## K2PmTbSe4 in P2/m
r²SCAN+rVV10 results
electron effective mass along b: 0.48 mₑ
me* at 3° from a: 0.50 mₑ
effective electron mass at 3° to the ab-plane normal: 0.76 mₑ

## ZrRh2Al5 in I4/mmm
r²SCAN results
mean Bader basin volume V_Bader of Zr: 16.7 Å3
mean Bader basin volume V_Bader of Rh: 24.4 Å3
mean Bader basin volume V_Bader of Al: 11.7 Å3